PtB, (11-20)-oriented film, approximately 9 Å thick, with Pd on the outermost Pt sites
functional: DFT (PBEsol)
remark: doubtful
electronic DOS in a window of about ±0.2 eV centered on the Fermi energy: 0.274 states/eV per atom

Ir2Si (No. 62)
functional: HISS
electronic DOS in a window of about ±0.4 eV centered on the Fermi energy: 0.280 states/eV per atom

L12 TiCo3, Nb substituting for Ti, on 1 of 8 sublattice sites
functional: DFT (PBEsol)
electronic DOS in a window of about ±0.4 eV centered on the Fermi energy: 1.334 states/eV per atom
degree of spin polarisation around E_F: -9.66 %
net magnetic moment of the simulation cell (spin only): 3.702 μ_B
largest atomic spin magnetic moment: 0.212 μ_B

Cu3Al4 (R-3m)
functional: HSE06 hybrid DFT
electronic DOS in a window of about ±0.4 eV centered on the Fermi energy: 0.268 states/eV per atom